Simulation summary

When I substituting for Br (site 2 of 2) in Cs2TaSBr5 (I4mm) (1 in 20) is calculated with DFT-HSE06, the theoretical largest spacing between adjacent energy levels near the Fermi level is 2.692 eV and the theoretical energy gap between occupied and unoccupied states is 2.692 eV. When a vanadium substitutional in aluminium (I4/mmm) (1 in 36) is calculated with r2SCAN-L (remark: doubtful: it includes the strain energy of another functional's geometry), the energy of substitution is -0.63 eV. When Mg3Cd3Se4Te2 (P1) is calculated with HSE12s, the theoretical largest spacing between adjacent energy levels near the Fermi level is 1.822 eV and the theoretical energy gap between occupied and unoccupied states is 1.822 eV. When the (010) surface of AlBN2 (Pc) (11.3 Å film) is calculated with DFT-r2SCAN, the surface energy per unit area is 2.42 J m-2. We ran rVV10 on a sheet of Pb4O2SBr2 (C2/m) (1 layer) and found that its harmonic mean of the directional hole effective masses is 0.644 m_0. We ran MACE-MPA-0 (machine-learned potential) on BaTaNO2 (Imma) and found that its arithmetic mean of the Voigt and Reuss shear moduli is 104.7 GPa, its Young's modulus (Voigt–Reuss–Hill average) is 260.6 GPa, its highest Gamma-point phonon wavenumber of the calculated cell is 875.5 cm⁻¹, its isotropic Poisson ratio (VRH) is 0.245, its longitudinal sound speed in the polycrystalline material is 6.046 km s⁻¹ and its vt (polycrystal) is 3.513 km s⁻¹. When BiAsSe3 (R3m) is calculated with DFT-HSE06, the theoretical largest spacing between adjacent energy levels near the Fermi level is 0.758 eV and the theoretical energy gap between occupied and unoccupied states is 0.758 eV. We ran DFT-PBEsol on AlSn5Ge8Te14 (Cm) (middle pair) and found that its cell parameter a is 14.71 Å, its b-axis length is 8.495 Å, its c-axis length is 25.22 Å and its shortest Al–Al distance is 7.488 Å. When aluminum substituting for mercury (Al_Hg) in CuHgF5 (C2/m) (1 in 4) is calculated with DFT-HSE06, the energy of substitution is -9.21 eV. We ran DFT-r2SCAN on cadmium substituting for magnesium (Cd_Mg) in MgLaPt2Al2 (P-3m1) (1 in 6) and found that its energy of substitution is 0.65 eV. We ran DFT-r2SCAN on Ru2Pt2NiAl5 (P4/mmm) and found that its average DOS within approximately ±0.4 eV of the Fermi level is 0.368 states/eV per atom. When In5Sb3S3 (Pmm2) is calculated with TM, the photon energy at which the absorption coefficient reaches 10 μm⁻¹ is 1.737 eV, the R at 589 nm is 33.99 %, the index of refraction at 589 nm is 3.601, the imaginary refractive index (589 nm) is 0.806, the index of refraction at 193 nm is 1.046 and the imaginary refractive index (193 nm) is 1.801. We ran DFT-r2SCAN on plutonium(III) chloride (0001) (P6_3/m) (8.3 Å film) and found that its maximum local spin moment is 5.004 μB. When the (100) surface of NbPd2 (I4/mmm) (5.0 Å film) is calculated with r2SCAN+D3(BJ), the work function is 4.27 eV. We ran rVV10 on HfTiV2Se8 (C2/m) and found that its enthalpy of formation is -0.88 eV/atom. When a neutral vacancy on the silicon sublattice (V_Si) (next to 1 Mo, 5 Si and 4 W) in WMoGeSi3 (P4/mmm) (48-atom cell) is calculated with DFT-PBEsol, the average DOS within approximately ±0.4 eV of the Fermi level is 0.264 states/eV per atom. We ran DFT-PBEsol on SrPbSi (Pnma) and found that its enthalpy of formation is -0.25 eV/atom. When neutral antisite phosphorus on the aluminum sublattice (P_Al) (site 1 of 4) in Al7PSb6 (I-4m2) (28-atom cell) is calculated with LDA (VWN), the theoretical energy gap between occupied and unoccupied states is 0.000 eV. We ran DFT-PBEsol on silver substituting for platinum (Ag_Pt) in Hf5Co2Pt (Fmmm) (1 in 4) and found that its energy of substitution is 2.31 eV. We ran rev-vdW-DF2 on L12 TiAl3 (Pm-3m) and found that its average DOS within approximately ±0.2 eV of the Fermi level is 0.583 states/eV per atom and its mean Fermi speed is 5.104 10⁵ m/s. When nickel substituting for platinum (Ni_Pt) in Pt3In8Ga (Pm-3m) (1 in 6) is calculated with DFT-PBEsol, the energy of substitution is 1.05 eV. When NbRuRhAl (110) (P4mm) (4.2 Å film) is calculated with DFT-r2SCAN, the work function is 4.54 eV. We ran DFT-r2SCAN on indium substituting for boron (In_B) (next to 1 As and 3 P) in Al3B3P4As2 (Cm) (1 in 6) and found that its energy of substitution is -0.59 eV. When Mg6CoNiAu4 (I4/mmm) is calculated with DFT-PBEsol (remark: doubtful: it relaxed to a cell whose proportions differ from the given one's by over 8%), the V/N is 16.0 Å³ per atom.